DFT results

Formula  Space group  Case  Functional  Remark  Result
baddeleyite (ZrO2)  -  La_Zr-Ge_Zr associate, q = 0, S = 1/2, approximately C1 symmetry  PBEsol on HSE06 geometries  a lower, rearranged state exists  total spin population on the Ge atoms 0.00 electrons; total spin population on the La atoms 0.01 electrons; total spin population on the O atoms 1.01 electrons; total spin population on the Zr atoms -0.02 electrons
the reaction Ti(CH3)(Cp)* → Ti(CH3)* + (Cp)* on Si/Ti-terminated Ti5Si3(0001)  -  -  r2SCAN+rVV10//rev-vdW-DF2  this method puts whole depositions too far uphill; run without spin, with rev-vdW-DF2's change with spin added; the program warned about an electronic state  ΔEr (each adsorbed species calculated separately) 0.36 eV
F out-diffusion at Al-terminated RuAl(100)  -  fluorine overlayer of 9.8 atoms/nm² (7 per cell), most loosely bound atom migrating from its most stable interstitial site in the top 2.15 Å to its most stable adsorption site, others left adsorbed  RPBE on rescaled rev-vdW-DF2 geometries  not checked against measurements; the saddle leads to a state with another adatom moved; not the effective barrier, as the route passes a lower minimum that would trap the atom  saddle-point energy relative to the initial site, ZPE not included 0.01 eV
rearranged form of bare monoclinic HfO2(001), then modified (O replaced by 2 Br: 0.9 per nm²)  -  recoil ejection of Hf from the surface, kick along the outward normal to the Hf atom, which has 5 Hf-O and 1 Hf-Br bonds to the surface and lies 1.92 Å below the highest atom, 1.06 nm² cell at 0 K  PBEsol on r2SCAN geometries  not checked against measurements  vertical dissociation energy for removing a neutral hafnium atom at fixed geometry 23.69 eV
amorphous ternary oxide containing gallium and zinc in a mole ratio of 2 to 1  -  Ga atom (with a share of the trapped electrons; neighbours O at 1.88, 1.89 and 1.93 Å; nearest metal Ga at 2.56 Å; 1.65 Å from the defect) at an O vacancy (charge 0; the missing O was bonded to 2 Ga and 1 Zn; nearest metals Ga at 1.4 Å, Ga at 1.6 Å, Zn at 2.4 Å, Ga at 3.1 Å and Ga at 3.3 Å)  LAK on r2SCAN geometries  such values missed their lab check; a learned potential made the glass  nuclear quadrupole coupling constant C_Q of ⁷¹Ga 13.9 MHz; η (EFG) 0.61
NiAl3  Pnma  cementite-type structure, axes c < a < b, in tension along [010], other stresses relaxed  DFT (r2SCAN)  -  strain energy at 1% tensile strain 0.7 meV per atom; strain energy at 2.5% tensile strain 4.5 meV per atom; strain energy at 5% tensile strain 18.1 meV per atom; strain energy at 7.5% tensile strain 37.7 meV per atom; strain energy at 10% tensile strain 60.7 meV per atom
Ru-doped Σ7 (111) twist grain boundary in fcc Cu  -  occupying Cu lattice sites, 0.86 solutes per nm²  PBEsol + Landauer transport  the same calculation in r2SCAN missed its lab check on pure metals' clean boundaries; the solute hardly binds there; the solute's site lies off the boundary plane; the solute changed the boundary's structure; may not be converged  segregation-induced change in GB specific resistance 0.138 fΩ m²; specific resistance (resistance × area) 0.243 fΩ m²; average reflection probability R 21.4 %; area-normalized Landauer conductance 0.8771 ×10¹⁵ S/m²
pristine hexagonal-phase La2O3(0001) slab after HF adsorption at 11.6 per nm²  -  periodic surface cell, 1.20 nm² in area  rev-vdW-DF2//r2SCAN+rVV10  a rebuilt layer, which a real surface needn't reach  shift of the vacuum level from the unmodified surface, relative to the potential deep in the slab -0.40 eV
Ga2O3  C2/m  mode I cleavage on (101), prototype: β-Ga2O3, cell: b < c < a, beta = 104°, cut: corrugated, interlock: 1.27 Å, termination: Ga/Ga  DFT (r2SCAN)  -  longitudinal stiffness coefficient C_nnnn along the plane normal n 344 GPa
polar Pca2₁ ZrO2 with cation-site fractions of 6.25% Ca and 6.25% Mo  -  zero stress, one Zr28Ca2Mo2O64 SQS supercell, coherent switching path through the t-phase  DFT (r2SCAN)  not checked against measurements; probably an upper bound  ferroelectric switching barrier 14.3 meV per formula unit
Ni(111) with one atom added on the surface  -  reaction Ni(PF3)2* + PF3(g) → Ni(PF3)3* at the added Ni atom (originally bonded to 3 Ni), periodic surface cell, 1.30 nm² in area  RPBE//r2SCAN+rVV10  not checked against measurements; a state may be metastable  ΔE_rxn for the ligand-uptake step -0.23 eV
interstitial F atom in the vicinity of the a-Al2O3/a-InGaZn4O7 interface  -  7.0 Å into the amorphous InGaZn4O7 from interface 1, bonded to 1 In + 1 Zn at charge +1, bonded to 1 In + 1 Zn at charge -1, Fermi level at the VBM of amorphous InGaZn4O7, against F2 molecules  hybrid DFT (HSE06)  one site in one model; not checked against measurements  formation energy of the defect with charge q = +1 -3.47 eV; formation energy of the defect with charge q = 0 -1.80 eV; formation energy of the defect with charge q = -1 -0.91 eV